First-principles data

SevenNet-l3i5 (machine-learned potential) run on hexagonal SiSn in P63mc finished: Hill shear modulus = 26.45 GPa, VRH Young's modulus = 67.47 GPa, relative energy E_rel (reference: Pmma structure) = 41.12 meV/atom, Poisson's ratio (Voigt–Reuss–Hill average) = 0.275, estimated Vickers hardness (empirical correlation) = 3.995 GPa, aggregate compressional wave velocity VP = 4.445 km/s
GGA-PBEsol run on tetragonal Al2YLaO6 in I-42m, uniaxial [001] strain of -3% finished: lattice constant a = 5.314 Å, c lattice constant = 7.319 Å, density = 6.070 g/cm^3, nearest-neighbor distance averaged over all atoms = 1.974 Å, min. Al–1NN distance = 1.830 Å, longest Al bond length in the first coordination shell = 1.915 Å
PET-MAD-S 1.6 (machine-learned potential) run on orthorhombic ScBN2 in Pmm2 (remark: doubtful: it includes the strain energy of another functional's geometry) finished: formation enthalpy = -0.9 eV/atom
revPBE+D3(BJ) run on In2AlAs2Sb in P3m1 finished: formation enthalpy = -0.1 eV/atom